Simulation summary

Compound	Symmetry	Case	Theory	Remark	Substitutional energy [eV]
Ba2Ca2SbBiS	I4mm	selenium dopant on a sulfur site, 1 in 5	optB88-vdW	doubtful: it includes the strain energy of another functional's geometry	1.0
ordered Ge0.75Si0.25	C2	aluminum dopant on a silicon site (next to 3 Ge and 1 Si), 1 in 6	DFT-r2SCAN	-	0.5
Sc3Ni2Ga	P4/mmm	copper dopant on a nickel site, 1 in 8	DFT-r2SCAN	-	0.3
ZrMoSi4C6	Pmm2	Nb substituting for Zr, 1 in 4	DFT-HSE06	-	0.5
InNbO4 (indium orthoniobate)	P2/c	strontium dopant on a niobium site, 1 in 4	DFT-PBEsol	-	8.2
theta-manganese mononitride	I4/mmm	copper dopant on a manganese site, 1 in 16	MACE-MPA-0 (machine-learned potential)	doubtful	1.9
Zr2MoSi2	P4/mbm	In substituting for Si, 1 in 12	r2SCAN+SOC	-	2.4
HfTiO4	Pnc2	Sc substituting for Ti, 1 in 4	DFT-HSE06	doubtful: it includes the strain energy of another functional's geometry	2.2
MnFe2Ga3	Cmmm	Co substituting for Fe, 1 in 12	DFT-PBEsol	-	0.0
MnPd5As	P4/mmm	silicon dopant on an arsenic site, 1 in 4	MACE-MPA-0 (machine-learned potential)	-	-0.7
ordered FeGe0.5Si0.5	P4/mmm	aluminum dopant on a silicon site, 1 in 8	DFT (LDA)	doubtful: it includes the strain energy of another functional's geometry	-0.2
Pt5Al3	Pbam	thallium dopant on an aluminum site (next to 2 Al and 10 Pt), 1 in 12	DFT-HSE06	-	2.8
MgAgCuIn	F-43m	zinc dopant on an indium site, 1 in 8	DFT (LDA)	doubtful: it includes the strain energy of another functional's geometry	-0.2
TiSi2 (titanium disilicide)	P3_212	bismuth dopant on a silicon site, 1 in 18	DFT-HSE06	-	2.1
CuPN2	I-42d	indium dopant on a copper site, 1 in 8	DFT-r2SCAN	doubtful	3.8
La2CoZnBi	P4/mmm	Mg substituting for Zn, 1 in 6	SevenNet-l3i5 (machine-learned potential)	-	0.2
BaAu3Si	C2/m	hafnium dopant on a barium site, 1 in 6	DFT-r2SCAN	-	2.4
Sr3Mg2	P4/mbm	Ca substituting for Sr (4-fold site), 1 in 18	PET-OMat-S (machine-learned potential)	-	0.0
Sr2InSn	P2_1/m	lanthanum dopant on a strontium site (next to 4 In and 3 Sn), 1 in 16	DFT-PBEsol	-	-0.1
BaRh2SnAs	I4mm	antimony dopant on an arsenic site, 1 in 5	BEEF-vdW	doubtful: it includes the strain energy of another functional's geometry	0.5
Mo6BiSe8	R-3	Ti substituting for Mo, 1 in 12	DFT-PBEsol	-	-0.8
Nb5Si3 (pentaniobium trisilicide)	Fmmm	zinc dopant on a niobium site (site 3 of 3), 1 in 20	DFT-r2SCAN	doubtful	2.2
Pb3Cd5S6Te2	Cm	selenium dopant on a sulfur site (site 2 of 6), 1 in 12	MACE-MPA-0 (machine-learned potential)	-	0.0
In4Ga4P3As5	Pm	carbon dopant on an arsenic site (site 3 of 5), 1 in 10	MACE-MPA-0 (machine-learned potential)	-	2.5
ScHfN2	P4/mmm	Ti substituting for Hf, 1 in 8	r2SCAN+SOC	doubtful: it includes the strain energy of another functional's geometry	0.3
NbW3S6Te2	P3m1	nitrogen dopant on a sulfur site (site 2 of 6), 1 in 18	r2SCAN+SOC	doubtful: it includes the strain energy of another functional's geometry	1.7
Heusler FeCo2Ge	Fm-3m	Sn substituting for Co, 1 in 16	DFT-PBEsol	-	3.4
Ba5V5O14	P-3m1	C substituting for O (2-fold site), 1 in 14	DFT-PBEsol	doubtful	6.1
Ta2MoN3	P-6m2	carbon dopant on a nitrogen site (next to 6 Ta), 1 in 12	mBEEF	doubtful: it includes the strain energy of another functional's geometry	0.8
CuIn	P6_3/mmc	cadmium dopant on an indium site, 1 in 12	r2SCAN+D3(BJ)+SOC	doubtful: it includes the strain energy of another functional's geometry	0.0
L11 PtCu	-	indium dopant on a platinum site, 1 in 16	MS0	doubtful: it includes the strain energy of another functional's geometry	0.2
MgPd7As2Te2	I4/mmm	Si substituting for As, 1 in 4	r2SCAN+SOC	doubtful: it includes the strain energy of another functional's geometry	0.1